triclinic Zn2HgTe3 (P1) / PBEsol (remark: doubtful: the gap is so narrow that the bands may be inverted) / electron effective mass 0.08 m0
orthorhombic Ca3Y (Cmmm), at 2 GPa / GAM / calculated energy band gap 0.00 eV
tetragonal Sc4ZrFe5 (P4/mmm), at 2 GPa / r²SCAN+rVV10 (remark: doubtful: the cell's symmetry or starting geometry may have kept it from a lower structure) / density of electronic states g(E) within roughly 0.2 eV on either side of the Fermi level 1.238 states/eV per atom
Pt3Cu5 (I-4m2) / r2SCAN / formation energy from the elements -0.16 eV atom⁻¹